crystal  symmetry  case  theory  result
tantalum digermanide (TaGe2)  P6_222  (0001) plane strained biaxially by +2.25%, remaining dimensions unchanged  CHGNet 0.3.0 (machine-learned potential)  energy relative to the unstrained cell 15.45 meV/atom; mean in-plane stress, positive in tension 6.180 GPa
Ba3SiO  Pm-3m  -  SevenNet-0 (machine-learned potential)  longitudinal speed of sound in a polycrystal 3.634 km/s; transverse speed of sound in a polycrystal 1.808 km/s; elastic Debye temperature 189.2 K